DFT results

Ni [Fm-3m], I migration by the interstitial mechanism, ferromagnetic, at rest I takes a site of Ni and pushes that atom out, at the highest saddle for diffusion in three dimensions, I next to 8 Ni, host Ni displaced off the lattice sites by RPBE -> q_Bader(I) 0.09 e, Bader atomic volume of iodine 16.9 Å³, local magnetic moment on I 0.01 Bohr magnetons, Δμ_tot relative to the defect-free crystal -4.0 Bohr magnetons
TiSi2 [Fddd, no. 70], V_Si–I complex, I coordinated by 5 Ti and 9 Si by r2SCAN -> q_Bader(I) -0.70 e, Bader atomic volume of iodine 21.8 Å³
bare Mo(110), I atom (bonded to Ti, and to 3 Mo of the surface; one of 2 alike) of intact adsorbed TiI4, coverage 0.89 per nm² by r2SCAN on r2SCAN+rVV10 geometries (remark: partly dissociated, with a bond stretched by over 18%; at best metastable, as a reacted form is lower) -> net Bader charge of the iodine atom in the ground state -0.50 e, Bader charge of I with the core hole (hole charge included) -0.13 e, adsorbate's uptake of Bader electrons in response to core ionisation (overstates the charge transfer) 0.72
ZrO2(-111) (monoclinic, clean surface), I atom (bonded to Hf) of intact adsorbed HfI4, surface coverage 0.75 nm⁻² by r2SCAN on r2SCAN+rVV10 geometries -> net Bader charge of the iodine atom in the ground state -0.56 e, Bader charge of I with the core hole (hole charge included) 0.12 e, adsorbate's uptake of Bader electrons in response to core ionisation (overstates the charge transfer) 0.24
TaC [Fm-3m, no. 225], V_Ta–I complex, I adjacent to 6 C by r2SCAN -> q_Bader(I) 1.53 e, Bader atomic volume of iodine 13.2 Å³
La2O3(0001) (hexagonal, hydroxylated, 10.0 OH/nm²), I atom (in H2ISi; bonded to Si) of reacted SiH2I2 (split into H2ISi (on O) and I (on La)), surface coverage 0.83 nm⁻² by r2SCAN on r2SCAN+rVV10 geometries (remark: one of several forms of this termination; the surface is metastable, as it has a lower form; other products may be lower) -> net Bader charge of the iodine atom in the ground state -0.62 e